Simulation summary

At the HISS level, InAl$_2$N$_3$ (Cc, monoclinic) (in the GaAl$_2$N$_3$ lattice) shows a calculated E$_{gap}$ of 4.6 eV.
According to r2SCAN meta-GGA, CuInSe2 (P-4m2) has a lowest ω$_{opt}$(Γ) (< 0 if imaginary) of 53.05 1/cm, a Tr(κ$_L$)/3 at room temperature of 7.950 W/mK, a lattice contribution to the thermal conductivity normal to the c axis at room temperature of 8.224 W/mK and a lattice thermal conductivity (κ$_{xx}$ + κ$_{yy}$ + κ$_{zz}$)/3 at room temperature with one isotope per element of 8.009 W/mK. In the lab, CuInSe2 (I-42d) shows a thermal conductivity of 3.7 W/(m K) (298 K).